Calculated properties

Task: estimate the r²SCAN result for Li5CuO4 (space group C2/m) (remark: without LO-TO splitting).
Answer: maximum zone-center phonon frequency (no LO-TO splitting) 652 cm-1

Q: What does BEEF-vdW give for GeBi2SeTe3 (space group R3m) (+3.6% (11-20) biaxial strain) (remark: without LO-TO splitting)?
A: The maximum zone-center phonon frequency (no LO-TO splitting) is 170 cm-1.

Q: What does r²SCAN give for BaMn2Bi2 (space group I4/mmm) (external pressure of 0.5 GPa) (remark: without LO-TO splitting)?
A: The maximum zone-center phonon frequency (no LO-TO splitting) is 186 cm-1.

Q: What does r²SCAN give for Hg2OS (space group Cm) (remark: without LO-TO splitting)?
A: The maximum zone-center phonon frequency (no LO-TO splitting) is 446 cm-1.